compound, symmetry, theory, remark, theoretical smallest direct gap [eV]
Mo2S3Se, R3m, GFN1-xTB (tight binding), doubtful: it relaxed to a cell whose proportions differ from the given one's by over 8%, 0.957
Sn2PbZrO6, Fm-3m, DFT-PBE, -, 1.814